We ran DFT (PBE) on a neutral Sc vacancy (V_Sc) in L12 scandium trialuminide (Pm-3m, no. 221) (32-atom supercell) and found that its near-Fermi-level density of states (DOS, window half-width ≈ 0.4 eV) is 0.351 states/eV per atom.

We ran SCAN on neutral antisite Al on the Cu sublattice (Al_Cu) in RuCu2Al6 (P-3m1, no. 164) (36-atom supercell) and found that its near-Fermi-level density of states (DOS, window half-width ≈ 0.4 eV) is 0.332 states/eV per atom.